We ran rev-vdW-DF2 on Ru_5 cluster on hydroxylated α-Al₂O₃(0001) with 15.3 bridging OH groups per nm² (unreacted adsorbed state) (remark: the same calculation in r2SCAN+rVV10 missed its lab check; the flat form isn't level) and found that its energy of the heaped or upright form less the flat-lying form is -0.94 eV. When Au_5 on TiN(111) with the next N plane completely substituted by NH groups (unreacted adsorbed state) is calculated with RPBE (remark: the same calculation in r2SCAN+rVV10 missed its lab check; a larger cell may hold a lower, longer shape; an idealized termination), the energy of the heaped or upright form less the flat-lying form is 0.79 eV. We ran r²SCAN+rVV10 on a 4-atom Rh cluster on α-cristobalite SiO2(101) with 4.9 single silanols per nm² (unreacted with the surface) (remark: this method missed its lab check; may include a change of the surface itself; rests on an intact structure that is metastable against reacting with the surface) and found that its energy of the heaped or upright form less the flat-lying form is -0.48 eV. When Ta cluster with 4 atoms on a free-standing MoS₂ single layer containing V_S at one in 16 top S sites (unreacted adsorbed state) is calculated with rev-vdW-DF2 (remark: the same calculation in r2SCAN+rVV10 missed its lab check; rests on an intact structure that is metastable against reacting with the surface; the flat form isn't level), the energy of the heaped or upright form less the flat-lying form is 0.57 eV.